K2S2 (P-62m) by r2SCAN+rVV10 => G 11 GPa, tensile modulus 28 GPa
NbSiAs (P4/nmm) by r²SCAN => density ρ 6.69 g cm⁻³, decomposition energy (negative if stable) -73 meV/atom, E_coh per atom 5.30 eV atom⁻¹, D(E_F) 0.17 per eV per atom
lithium gold silicide LiAu2Si (Pnma), (100) slab by r²SCAN => γ_surf 0.62 J m⁻²
tantalum niobium sulfide Ta2NbS6 (C2/m) by r2SCAN+D4 => mean atomic volume 20.3 Å3/atom
Mg6Ag3Cd (P21/m), (31-1) surface by r²SCAN => γ_surf 0.81 J m⁻²
titanium palladium silicide TiPdSi (Pnma) by r²SCAN => density ρ 6.87 g cm⁻³, decomposition energy (negative if stable) -93 meV/atom, E_coh per atom 5.35 eV atom⁻¹, D(E_F) 0.13 per eV per atom
indium aluminum nitride In2AlN3 (Cmc2_1) by HSE06 => theoretical E_gap 2.10 eV
W-Mo-Mn compound W15Mo16Mn (F-43m), dilute limit of Mn doping by r²SCAN (remark: with the Mn on Mo) => dopant solution energy 0.41 eV, dopant solution enthalpy ΔH_sol at the solid solubility limit 0.41 eV, impurity relaxation volume Ω_rel -1.9 Å^3, binding energy E_bind between a dopant atom and a vacancy 0.01 eV
ZnBe2S3 (Fdd2) by r²SCAN => G 55 GPa, tensile modulus 137 GPa
Gd-Ni-Zn compound GdNi2Zn3 (P6/mmm), (30-31) slab by r²SCAN => γ_surf 1.50 J m⁻²
Co-Ga compound Co2Ga3 (P-3m1) by r²SCAN => mean atomic volume 13.5 Å3/atom
La4Bi3Te (R-3m) by r2SCAN+rVV10 => incompressibility 55 GPa
Sr-La-Ir compound SrLa8Ir5 (C2/m), (30-2) slab by r²SCAN => γ_surf 0.61 J m⁻²
CaSeO3 (P21/c) by r²SCAN => density ρ 3.91 g cm⁻³, decomposition energy (negative if stable) -84 meV/atom, E_coh per atom 4.66 eV atom⁻¹
AgHg2 (I4/mcm) by PBEsol => mean atomic volume 21.2 Å3/atom
Sc3BO6 (Cmc2_1) by r2SCAN+rVV10 => G 89 GPa, tensile modulus 229 GPa
Li4Ni3Fe3Sn2O16 (Cm) by r2SCAN+U => G 71 GPa, tensile modulus 184 GPa
zirconium tin oxide ZrSnO4 (Cmmm) by r²SCAN => density ρ 6.07 g cm⁻³, decomposition energy (negative if stable) 41 meV/atom
Hf3SiO8 (I-42m), (001) slab by band alignment (HSE06, as a correction to r2SCAN) (remark: about 0.4 eV less on a face of like energy) => HSE06 valence band offset (hole barrier) from GaAs 3.52 eV
Ruddlesden-Popper Sr3Cr2O7 (I4/mmm) by r2SCAN+U (remark: the magnetic order is undecided) => maximum atomic magnetic moment μ_max 1.65 μB, spontaneous magnetization 0.00 T
yttrium tin antimonide Y10Sn3Sb3 (P-62m) by r2SCAN+rVV10 => mean atomic volume 27.8 Å3/atom
nickel iridium germanide Ni3IrGe4 (Pm), (210) slab, nonmagnetic calculation by r²SCAN => γ_surf 1.54 J m⁻²
Sr2MgTeO6 (C2/m) by r²SCAN => mean atomic volume 12.4 Å3/atom
lutetium palladium oxide Lu2PdO4 (Cmce), (111) slab by r²SCAN => γ_surf 1.47 J m⁻²